DFT results

We ran rVV10 on hcp Mg ((112̄0) plane strained biaxially by -3.6%) and found that its lowest zone-center optical phonon frequency (negative if imaginary) is 123.6 cm⁻¹.

We ran r2SCAN+rVV10 on BN in No. 194 ((0001) plane strained biaxially by +2%) and found that its lowest zone-center optical phonon frequency (negative if imaginary) is 27.86 cm⁻¹.

When a two-dimensional crystal of ZrS₂ is calculated with GGA-PBE, the lowest zone-center optical phonon frequency (negative if imaginary) is 146.8 cm⁻¹.

When ordered Ta₀.₅Nb₀.₅C in No. 166 ((0001) plane strained biaxially by +3%) is calculated with PET-MAD-S 1.6 (machine-learned potential), the lowest zone-center optical phonon frequency (negative if imaginary) is 85.30 cm⁻¹.

When hexagonal diamond Si in No. 194 is calculated with DFT-LDA, the lowest zone-center optical phonon frequency (negative if imaginary) is 99.34 cm⁻¹.

When MgGeN2 in P3m1 (+3% uniaxial strain along [0001], other dimensions held) is calculated with GGA-PBEsol, the lowest zone-center optical phonon frequency (negative if imaginary) is 153.5 cm⁻¹.

We ran r²SCAN on ordered CsI₀.₅Br₀.₅ in No. 225 and found that its lowest zone-center optical phonon frequency (negative if imaginary) is 52.69 cm⁻¹.

When a sheet of SnSb2S2Te2 (-0.5% biaxial strain in its plane) is calculated with PET-OMAD-S (machine-learned potential), the lowest zone-center optical phonon frequency (negative if imaginary) is 24.89 cm⁻¹.

We ran GGA-PBE on ordered In₀.₅Ga₀.₅Sb in No. 156 (-3% (0001) biaxial strain, out-of-plane dimension fixed) and found that its lowest zone-center optical phonon frequency (negative if imaginary) is 27.86 cm⁻¹.

We ran MACE-MPA-0 (machine-learned potential) on TlGaPAs in Pmm2 (+1.5% biaxial strain in the (001) plane, other dimensions held) and found that its lowest zone-center optical phonon frequency (negative if imaginary) is 49.92 cm⁻¹.

We ran GGA-PBE on MnSe in No. 194 and found that its lowest zone-center optical phonon frequency (negative if imaginary) is 83.45 cm⁻¹.

When AgAl₃ in No. 221 is calculated with GGA-PBE, the lowest zone-center optical phonon frequency (negative if imaginary) is 88.40 cm⁻¹.